Calculated properties

We ran RPBE//r2SCAN+rVV10 on the etch reaction 1/2 Ga2O3(s) + 3 HCl(g) + CH3CN(g) → GaCl3(CH3CN)(g) + 1.5 H2O(g) of bulk Ga2O3 (C2/m) (remark: only r2SCAN+rVV10 has a lab check's verdict) and found that its overall ΔE per removed atom is -1.62 eV.